The etch step (*O)3SiH + HCl(g) → (*O)2SiHCl + *OH (HCl breaking the Si-O back bond) on α-cristobalite SiO$_{2}$(101) surface with 4.9 single silanols/nm² (supercell cross-section 1.63 nm²) was studied in r2SCAN+rVV10 (remark: this method missed its lab check on barriers), where its activation barrier (from the adsorbed state) equals 1.51 eV, its transition-state energy (relative to the separated reactants) equals 1.01 eV and its reverse barrier equals 0.40 eV.
The etch step (*Si)2(*SiF)Si• + XeF2(g) → (*Si)2(*SiF)SiF + XeF(g) (the dangling bond taking F from XeF2) on Si(100)-(2×1), with one F on each dimer atom (1.18 nm² cell) was studied in r2SCAN+rVV10 (remark: this method missed its lab check on barriers; no saddle was found; semilocal DFT tends to lower or remove radicals' barriers; the barrier from the intact adsorbed state is unknown), where its activation barrier (from the start of the path) equals 0.00 eV and its overall barrier (largest rise from any state to a later one, desorption included) equals 0.13 eV.